Computed values

We ran MN12-SX on tetragonal BiCa8Sb5 [I-4] and found that its density of states within about 0.4 eV of the Fermi energy is 0.593 states/eV per atom.
When a neutral Pt vacancy defect (next to 8 Pt and 4 W) in tetragonal AgPt6W [P4/mmm] (32-atom supercell) is calculated with LAK, the density of states within about 0.4 eV of the Fermi energy is 0.625 states/eV per atom.